Crystal	Symmetry	Case	Theory	Result
Cd4Sn2S3Te3	P3m1, No. 156	-	GGA-PBEsol	ΔEf -0.4 eV atom⁻¹
Li4HF3	Pm-3m, No. 221	ε_[111] = -0.75%, uniaxial	GGA-PBEsol	V/N 8 Å^3/atom